Calculated properties

- amorphous InGaZnO_x (In/Ga/Zn molar ratio 3/1/2), In atom (neighbours O at 2.08, 2.16, 2.20 and 2.29 Å; H at 1.79 Å; nearest metal In at 3.01 Å; 1.79 Å from the defect) at an O vacancy holding two H (charge 0; as two H on metals; the missing O was bonded to 4 In; nearest metals In at 2.1 Å, In at 2.2 Å, In at 2.5 Å, In at 2.5 Å and Ga at 3.6 Å): r2SCAN (remark: such values missed their lab check, which had only other elements; a learned potential made the glass) ¹¹⁵In nuclear quadrupole coupling constant (C_Q) -229 MHz, asymmetry parameter of the nuclear quadrupole interaction 0.68
- elementary step Ru(OH)* → Ru* + OH* on the Al/Ru-terminated RuAl(110) slab: rev-vdW-DF2 (remark: this method puts whole depositions too far uphill) energy change of the surface reaction, each species adsorbed on its own 0.05 eV
- gaseous GeMe3(OAc), name: (acetato)trimethylgermane: binary-encounter-Bethe (BEB) theory on G0W0 levels//ωB97X-D3(BJ) (remark: not checked against measurements) total electron ionization cross section at 100 eV 20.4 Å², total electron ionization cross section at 200 eV 16.3 Å², total electron ionization cross section at 500 eV 9.65 Å², total electron ionization cross section at 1000 eV 5.86 Å²
- surface reaction CHCHCCHCCH* + O* ⟶ CHCHCCHCC* + OH* on the Ir(100) slab: r2SCAN+rVV10//rev-vdW-DF2 (remark: not checked against measurements) energy change of the surface reaction, each species adsorbed on its own 0.05 eV